formula & space group & system & theory & remark & net magnetic moment [μB per atom] \\
\hline
MnPt2Zn8 & Immm & - & r2SCAN meta-GGA & not the ground state & 0.3 \\
MnCa$_{2}$O$_{4}$ & - & (010)-oriented film, thickness ≈ 14 Å, indices referred to the ordered cell, Pb substituted for the outermost Ca & TASK & - & 0.4 \\
(100) GaNi$_{4}$Pt$_{4}$ surface & I4/mmm & film thickness 7.8 Å & GAM & doubtful & 0.4 \\
(10$\bar{1}$0) Cu$_{2}$NiPd surface & R$\bar{3}$m & film thickness 5.2 Å & HISS & - & 0.3 \\
Co$_{7}$Nb$_{2}$ & C2/m & - & r2SCAN meta-GGA & doubtful & 1.1 \\
(11$\bar{2}$0) Mn$_{3}$N surface & P$\bar{6}$m2 & film thickness 7.7 Å & DFT (PBEsol) & doubtful & 0.5 \\
(110) CoIrGe$_{2}$ surface & Fm$\bar{3}$m & film thickness 8.5 Å & DFT (PBEsol) & - & 0.0 \\
Fe$_{4}$RuV$_{5}$ & P4/mmm & - & TM & - & 0.4 \\